First-principles data

Formula & Case & Functional & Remark & ΔV_vac relative to the unmodified surface, referenced to the bulk-like potential in the slab interior [eV] \\
\hline
diamond(100)-(2×1), with one H on each dimer atom, after replacing 4.0 H per nm² by F & 1.01 nm² cell & RPBE//r2SCAN+rVV10 & r2SCAN+rVV10 missed its lab check on level shifts & 1.16 \\